Computed values

Task: estimate the r²SCAN on HSE06 geometries result for Sn on Zr's site in monoclinic ZrO2 (P21/c) (charge -1, spin 1/2, about C1 symmetry, nucleus: O with 2 Zr at 2.03 to 2.12 Å and 1 Sn at 2.10 Å, 2.1 Å from the atom with the most spin) (remark: this charge is never the stable one).
Answer: C_Q(¹⁷O) -2.79 MHz and N↑ − N↓ in the atom's Voronoi cell 0.062 electrons

Q: What does r²SCAN on HSE06 geometries give for a Ta_Hf-S_O pair in monoclinic hafnium dioxide (charge 0, spin 1/2, on the O site with 3 Hf at a mean 2.08 Å, about C1 symmetry, nucleus: O with 1 Ta at 2.11 Å and 3 Hf at 2.14 to 2.25 Å, 2.11 Å from the atom with the most spin) (remark: the sign means little, as η is near 1)?
A: The C_Q(¹⁷O) is -0.89 MHz.

Q: What does r²SCAN on HSE06 geometries give for a Si_Al-Ga_Al pair in θ-aluminium oxide (C2/m) (charge 0, spin 1/2, on the Al site with 4 O at a mean 1.77 Å and the Al site with 4 O at a mean 1.77 Å, about C1 symmetry, nucleus: O with 1 Ga at 1.90 Å and 3 Al at 1.91 to 1.94 Å, 3.37 Å from the atom with the most spin) (remark: this charge is never the stable one)?
A: The C_Q(¹⁷O) is -1.72 MHz and the N↑ − N↓ in the atom's Voronoi cell is 0.060 electrons.

Task: estimate the r²SCAN on HSE06 geometries result for a Vac_O-Mg_Hf pair in HfZrO4 (hafnium zirconate) (Pc) (polar orthorhombic phase, Hf and Zr in alternate (001) planes, charge +1, spin 1/2, on the O site with 2 Hf and 1 Zr at a mean 2.11 Å, about C1 symmetry, nucleus: O with 2 Zr at 2.03 to 2.29 Å and 1 Hf at 2.11 Å, 2.55 Å from the atom with the most spin) (remark: this charge is never the stable one).
Answer: C_Q(¹⁷O) 1.96 MHz and N↑ − N↓ in the atom's Voronoi cell 0.119 electrons

Q: What does r²SCAN on HSE06 geometries give for a Sn_Ga-Be_Ga pair in β-gallia (charge +1, spin 1/2, on the Ga site with 4 O at a mean 1.84 Å and the Ga site with 6 O at a mean 2.00 Å, about Cs symmetry, nucleus: O with 1 Be at 1.59 Å and 2 Ga at 1.83 to 1.94 Å, 2.68 Å from the atom with the most spin, mean of 2 alike)?
A: The C_Q(¹⁷O) is 5.01 MHz and the N↑ − N↓ in the atom's Voronoi cell is 0.044 electrons.

Q: What does DD-PBE0 on HSE06 geometries give for P on Si's site next to interstitial H in HfSiO4 (I41/amd) (charge -1, spin 1/2, about C1 symmetry, nucleus: O with 1 Si at 1.63 Å and 2 Hf at 2.12 to 2.27 Å, 3.17 Å from the atom with the most spin) (remark: this charge is never the stable one; the sign means little, as η is near 1)?
A: The C_Q(¹⁷O) is -2.76 MHz.